HSE06 on r2SCAN geometries predicts that an O atom (bonded to 3 In; to 4 In without the defect; 3.45 Å from the defect) at interstitial H (charge -1; as a hydroxyl; nearest metals Ga at 2.3 Å, Zn at 2.5 Å, Zn at 2.6 Å, In at 3.0 Å and Zn at 3.1 Å) in amorphous InGaZnO4 (cooled at 3 K/ps) (remark: such values missed their lab check; a learned potential made the glass; it may ionize in a larger cell; metals trap two of the electrons, and in HSE06 such forms are almost never as stable as charge +1) has a ¹⁷O NMR quadrupolar coupling parameter C_Q of 5.81 MHz.
r²SCAN predicts that an O atom (bonded to 2 In and 2 Zn; 3.39 Å from the defect) at an O vacancy (charge 0; the missing O was bonded to 3 In; nearest metals In at 1.8 Å, In at 1.9 Å, In at 2.7 Å, Zn at 3.0 Å and Zn at 3.3 Å) in In-Zn-O in the amorphous phase (In:Zn at. ratio 1:1) (remark: such values missed their lab check; a learned potential made the glass) has a ¹⁷O NMR quadrupolar coupling parameter C_Q of -2.76 MHz and a quadrupolar asymmetry parameter η$_{Q}$ of 0.61.
HSE06 on r2SCAN geometries predicts that an O atom (bonded to 2 In, 1 Ga and 1 Zn; to 2 In and 1 Ga without the defect; 2.00 Å from the defect) at interstitial H (charge -1; as a hydroxyl; nearest metals Ga at 2.4 Å, In at 2.4 Å, Zn at 2.6 Å, In at 2.8 Å and In at 3.1 Å) in amorphous In-Ga-Zn-O (In:Ga:Zn = 10:1:1) (remark: such values missed their lab check; a learned potential made the glass; metals trap two of the electrons, and in HSE06 such forms are almost never as stable as charge +1; includes a lasting rearrangement of the glass) has a ¹⁷O NMR quadrupolar coupling parameter C_Q of 2.93 MHz.
r²SCAN gives an O atom (bonded to 2 In and 1 Ga; 2.76 Å from the defect) at an O vacancy holding two H (charge 0; as two H on metals; the missing O was bonded to 3 In and 1 Ga; nearest metals Ga at 1.9 Å, In at 2.3 Å, In at 2.6 Å, In at 2.6 Å and Ga at 3.3 Å) in amorphous In-Ga-Zn-O (In:Ga:Zn = 2:1:2) (remark: such values missed their lab check; a learned potential made the glass) a ¹⁷O NMR quadrupolar coupling parameter C_Q of 5.64 MHz and a quadrupolar asymmetry parameter η$_{Q}$ of 0.19.
r²SCAN predicts that an O atom (bonded to 2 In and 1 Ga; 2.73 Å from the defect) at interstitial H (charge -1; as H on metal; nearest metals Zn at 1.7 Å, Zn at 1.7 Å, In at 3.0 Å, In at 3.2 Å and Ga at 3.3 Å) in amorphous In-Ga-Zn-O (In:Ga:Zn = 3:1:2) (remark: such values missed their lab check; a learned potential made the glass; the structure isn't a minimum in HSE06; usually not the lowest form at this charge; includes a lasting rearrangement of the glass) has a ¹⁷O NMR quadrupolar coupling parameter C_Q of 5.33 MHz and a quadrupolar asymmetry parameter η$_{Q}$ of 0.16.
HSE06 on r2SCAN geometries gives an O atom (bonded to 1 In, 2 Ga and 1 Zn; 2.85 Å from the defect) at an O vacancy holding one H (charge -1; as H on metal; the missing O was bonded to 2 In and 1 Zn; nearest metals Zn at 1.8 Å, In at 2.1 Å, In at 2.3 Å, In at 3.3 Å and In at 3.4 Å) in amorphous In-Ga-Zn oxide (In:Ga:Zn = 2:1:3) (remark: such values missed their lab check; a learned potential made the glass; metals trap two of the electrons, and in HSE06 such forms are almost never as stable as charge +1; includes a lasting rearrangement of the glass) a ¹⁷O NMR quadrupolar coupling parameter C_Q of 4.00 MHz.
HSE06 on r2SCAN geometries gives an O atom (bonded to 3 In and 1 Zn at 1.99 to 2.28 Å) in amorphous In-Ga-Zn-O (In:Ga:Zn = 5:1:6) (pristine, quenched model 1) (remark: such values missed their lab check; a learned potential made the glass) a ¹⁷O NMR quadrupolar coupling parameter C_Q of 2.62 MHz.
LAK on r2SCAN geometries predicts that an O atom (bonded to 3 In and 1 Ga; 3.04 Å from the defect) at interstitial H (charge -1; as H on metal; nearest metals In at 1.8 Å, In at 2.0 Å, Ga at 2.4 Å, In at 2.9 Å and In at 3.5 Å) in In-Ga-O in the amorphous phase (In:Ga at. ratio 3:1) (remark: such values missed their lab check; a learned potential made the glass; usually not the lowest form at this charge; includes a lasting rearrangement of the glass) has a ¹⁷O NMR quadrupolar coupling parameter C_Q of 3.02 MHz.